Computed values

When CHCHCCHCH/Ir(100) is calculated with rev-vdW-DF2, the smallest bond length between C of the adsorbate and Ir of the surface is 2.04 angstrom, the C–H bond length in the adsorbate is 1.10 angstrom and the maximum C-C bond length within the adsorbate is 1.45 angstrom.